Simulation summary

At the r²SCAN+rVV10 level, a lead fluorobromide (001)/cesium fluoride (100) junction shows an ideal work of separation of 0.175 J/m2, a shortest interfacial contact distance of 3.99 angstrom and an interface dipole potential of 0.467 eV.
According to r²SCAN+rVV10, a hexagonal cobalt (0001)/Mn₅Ge₃ (0001) junction has an ideal work of separation of 3.10 J/m2, a shortest interfacial contact distance of 2.36 angstrom and a contact potential of 0.745 eV.
At the r²SCAN+rVV10 level, P63/mmc Ti2AlC(0001) on Fm-3m HfN(100) shows an ideal work of separation of 2.64 J/m2, a shortest interfacial contact distance of 2.64 angstrom and a contact potential of 2.54 eV.
At the r²SCAN+rVV10 level, an aluminum (100)/GeAsSe (001) junction (remark: this method failed a lab check: work of separation) shows an ideal work of separation of 0.427 J/m2.
According to r²SCAN+rVV10, an iron palladium (001)/palladium (100) junction has an ideal work of separation of 5.77 J/m2, a shortest interfacial contact distance of 2.61 angstrom and a contact potential of -0.754 eV.
At the r²SCAN+rVV10 level, a LaPt₂ (110)/La₃TaO₇ (001) junction (remark: this method failed a lab check: work of separation) shows an ideal work of separation of 1.55 J/m2.
According to r²SCAN+rVV10, a cubic niobium nitride (100)/ErNiSb (100) junction (remark: this method failed a lab check: work of separation) has an ideal work of separation of 1.87 J/m2.
At the r²SCAN+rVV10 level, a KErTe₂ (10-14)/barium stannate (100) junction shows an ideal work of separation of 1.29 J/m2, a shortest interfacial contact distance of 2.25 angstrom and an interface dipole potential of 1.04 eV.
At the r²SCAN+rVV10 level, P63/mmc Hf(0001) on Pm-3m YZn(111) shows an ideal work of separation of 2.89 J/m2, a shortest interfacial contact distance of 2.76 angstrom and a contact potential of 0.818 eV.
According to r²SCAN+rVV10, a gadolinium orthogallate (100)/cubic zinc sulfide (110) junction has an ideal work of separation of 1.28 J/m2, a shortest interfacial contact distance of 2.01 angstrom and an interface dipole potential of -1.08 eV.
According to r²SCAN+rVV10, a vanadium diboride (10-11)/titanium dioxide (101) [I4₁/amd] junction (remark: this method failed a lab check: work of separation) has an ideal work of separation of 0.875 J/m2.
At the r²SCAN+rVV10 level, BL AgGaP₂Se₆ (remark: this method failed a lab check: work of separation) shows a W_sep of 0.262 J/m2.
According to r²SCAN+rVV10, a rhombohedral molybdenum disulfide (0001)/aluminum phosphide (110) junction has an ideal work of separation of 0.250 J/m2, a shortest interfacial contact distance of 3.31 angstrom and an interface dipole potential of 0.0690 eV.
At the r²SCAN+rVV10 level, a zinc selenide (110)/InGaP₂ (100) [zincblende (110)] junction shows an ideal work of separation of 1.44 J/m2, a shortest interfacial contact distance of 2.32 angstrom and an interface dipole potential of -0.158 eV.
At the r²SCAN+rVV10 level, a cubic cesium lead bromide (110)/tungsten disulfide (0001) junction shows an ideal work of separation of 0.176 J/m2, a shortest interfacial contact distance of 3.28 angstrom and an interface dipole potential of 0.234 eV.
According to r²SCAN+rVV10, a cubic hafnium oxide (111)/cadmium telluride (111)A junction, fit 2 has an ideal work of separation of 0.350 J/m2, a shortest interfacial contact distance of 2.78 angstrom and an interface dipole potential of -0.476 eV.